First-principles data

Calculations on IrSnSrZn [R3m, #160] with PBEsol yield an elastic Debye temperature of 217.3 K.

With r2SCAN, we obtain for CN$_{2}$Ti$_{4}$ [P1, #1] (remark: doubtful) an energy of formation of -1.45 eV/atom.